Calculated properties

DFT (PBEsol) predicts that Cu hopping between interstitial positions in wurtzite BeO in P6₃mc (path: the lowest for long-range travel within one plane, charge 0) (remark: not checked against measurements) has an E_mig of 0.55 eV. a mean-field microkinetic model on optB88-vdW//rev-vdW-DF2 (worse than guessing on published processes) predicts that thermal ALD of CuAl on Al/Cu-terminated η2-CuAl(001) (axes b < c < a) from [Cu(iPr-amd)]2, then Al(CH3CH(CH2)CH3)3 (doses: 10 Pa for 2 s then 100 Pa for 10 s, with 5 s purges, iPr-amd: N,N'-diisopropylacetamidinate) (remark: this model missed its lab check; growth from the precursor alone may be false; the precursor already loosens a ligand as it lands; the model has no sink for the precursor's carbon, so any that stays limits growth; the cycles deposit an excess of the co-reactant's metal, off the film's composition, with solid C favoured; the co-reactant alone keeps depositing its own metal; not yet steady) has a net Al GPC at 300 °C of 28000 atoms/nm² and a net Cu GPC at 300 °C of 1.7 atoms/nm².